Calculated properties

Task: estimate the RPBE-D3(0) on r2SCAN+rVV10 geometries result for a single CO2 molecule on a free-standing nanoporous h-BN monolayer (one N and its three nearest neighbours removed, 6 pore-edge atoms substituted by O) (remark: r2SCAN+rVV10 missed its lab check on the few such cases measured; partly strain, at r2SCAN+rVV10's lattice constant).
Answer: ETS − E_sheet − E_gas for permeation 0.65 eV, penetration barrier relative to the physisorption minimum 0.84 eV and overall translocation barrier relative to the in-pore binding site 0.25 eV

Q: What does HSE06-D3(BJ) on r2SCAN+rVV10 geometries give for one molecule of H2O on a freestanding graphene monolayer missing one six-membered ring, with one hydrogen atom on each of the 6 pore-edge atoms (remark: r2SCAN+rVV10 missed its lab check on the few such cases measured; partly strain, at r2SCAN+rVV10's lattice constant)?
A: The ETS − E_sheet − E_gas for permeation is 1.07 eV and the penetration barrier relative to the physisorption minimum is 1.37 eV.

Q: What does HSE06-D3(BJ) on r2SCAN+rVV10 geometries give for one He atom on free-standing monolayer h-BN with a single B vacancy (remark: r2SCAN+rVV10 missed its lab check on the few such cases measured; partly strain, at r2SCAN+rVV10's lattice constant)?
A: The ETS − E_sheet − E_gas for permeation is 1.78 eV and the penetration barrier relative to the physisorption minimum is 1.80 eV.